* beta-silicon nitride, Fe_Si, charge +1, spin 5/2, about Cs symmetry, nucleus: N with 2 Si at 1.76 Å and 1 Fe at 2.00 Å, 2.0 Å from the atom with the most spin: HSE06 (remark: a state with opposed spins is lower; not HSE06's ground state) principal ¹⁴N hyperfine value (smallest in size) 3.08 MHz, principal ¹⁴N hyperfine value (middle in size) 7.49 MHz, principal ¹⁴N hyperfine value (largest in size) 24.0 MHz, core-polarization part of the isotropic ¹⁴N hyperfine coupling -8.04 MHz